Calculated properties

PBEsol gives a freestanding sheet of Bi4Sb2Te9 an E_vac − E_CBM of 4.4 eV. PBE predicts that a (1 1 0)-oriented zinc blende indium monoarsenide surface in F-43m, cubic (17.2 Å slab) has an E_vac − E_CBM of 4.4 eV. As measured, the (110) surface of InAs (F-43m) has an electron affinity of 4.9 eV (single crystal, (110) face, photoelectric threshold minus gap). PW91 gives the (11-20) surface of silver indium ditelluride (AgInTe2) in R3m, rhombohedral (6.9 Å slab) an E_vac − E_CBM of 4.6 eV. SCAN predicts that a (0 1 0)-oriented β-NaFeO2-type lithium selenoindate surface (12.6 Å slab) has an E_vac − E_CBM of 4.1 eV. HSE06@PBE predicts that a (1 1 0)-oriented Sn2F3I surface in Cmcm, orthorhombic (4.1 Å slab) has an E_vac − E_CBM of 2.6 eV. optB88-vdW gives the (001) surface of ZnSnO3 in C2/m (18.0 Å film) an E_vac − E_CBM of 6.6 eV. HSE06@PBE predicts that a (001)-cut slab of lithium iodide (LiI) (thickness: approx. 15 Å) has an E_vac − E_CBM of 1.4 eV. MS2 gives a (11-20)-oriented AlBNP surface in P3m1, trigonal (7.9 Å slab) an E_vac − E_CBM of 3.3 eV. LDA predicts that a freestanding sheet of PtZnO2 in P4/nmm, tetragonal (thickness of 3 layers) has an E_vac − E_CBM of 5.3 eV. PBE predicts that a (0001)-oriented β-trigermanium tetranitride surface (7.7 Å slab) has an E_vac − E_CBM of 5.2 eV. PBEsol gives a freestanding sheet of BiSb3O4Br4 (remark: doubtful) an E_vac − E_CBM of 4.8 eV. PBE gives a (1 1 0)-oriented zinc blende cadmium(II) telluride surface in F-43m, cubic (7.0 Å slab) an E_vac − E_CBM of 3.8 eV. Measurements on CdTe (F-43m) find an electron affinity of 4.28 eV (p-type). PBE+D3(BJ) predicts that a freestanding sheet of aluminium trichloride (AlCl3) in C2/m, monoclinic (1L) has an E_vac − E_CBM of 2.4 eV. LDA predicts that a (10-10)-oriented wurtzite cadmium(II) selenide surface (3.8 Å slab) has an E_vac − E_CBM of 4.1 eV. Experiment gives CdSe (P63mc) an electron affinity of 4.95 eV (approximate value). PBE+D3(BJ) predicts that a freestanding sheet of PbZnTe2 in P63mc, hexagonal (thickness of 2 layers) (remark: doubtful) has an E_vac − E_CBM of 4.1 eV. r2SCAN gives the (11-20) surface of CdZnSe2 in R3m (8.3 Å film) an E_vac − E_CBM of 4.0 eV. HSE06@PBE predicts that the (1 1 0) surface of niobium(III) nitride (NbN) in I41md, tetragonal (7.2 Å slab) has an E_vac − E_CBM of 2.3 eV. HSE06@PBE predicts that a (10-10)-oriented Al5InN6 surface in P31m, trigonal (4.8 Å slab) has an E_vac − E_CBM of 3.6 eV. r2SCAN+D3(BJ)-ATM predicts that a sheet of SnPtSe4 in C2/m (3 layers) has an E_vac − E_CBM of 4.9 eV. HSE06+D3(BJ) gives the (010) surface of Mg4Se3Te in Cm (8.6 Å film) an E_vac − E_CBM of 3.1 eV. rev-vdW-DF2 gives a freestanding sheet of ordered GeS0.5Se0.5 in P21/m, monoclinic (thickness of 4 layers) an E_vac − E_CBM of 3.9 eV. LDA predicts that a (0 0 1)-oriented TiGe2O6 surface in C2, monoclinic (11.6 Å slab) has an E_vac − E_CBM of 4.9 eV. PW91 gives the (10-10) surface of Pb2CdS2Se in P-3m1 (3.6 Å film) an E_vac − E_CBM of 4.0 eV. vdW-DF predicts that a (0 1 0)-oriented AlBN2 surface in Pmc21, orthorhombic (5.0 Å slab) has an E_vac − E_CBM of 4.0 eV.